First-principles data

Q: What does r2SCAN meta-GGA give for the H impurity in a Σ13 [001](510) symmetric tilt boundary of BCC Mo (with 1.32 solute atoms per square nanometre) (remark: this method missed its lab check)?
A: The strongest-binding-site segregation energy, relative to the most stable site in bulk Mo (negative if bound) is -1.00 eV.